Calculated properties

## O-precovered Ru(0001) (0.25 ML, hcp sites, 2×2), F atom (bonded to 2 Ru of the surface) of reacted CF2 (split into CF (on Ru) and F (on Ru)), surface coverage 0.99 nm⁻²
r²SCAN ΔSCF on r²SCAN+rVV10 geometries results
remark: not checked against measurements; other products may be lower
F 1s CLS vs. C-bonded F in gas-phase CF₂ (WF of the adsorbate-free surface added): -7.47 eV
initial-state term of ΔE_B(F 1s) relative to F attached to C in CF₂ gas, after adding the work function Φ of the adsorbate-free surface: -2.64 eV
final-state term of ΔBE(F 1s) vs. F bonded to C in gas-phase CF₂, after adding the work function Φ of the adsorbate-free surface: -4.83 eV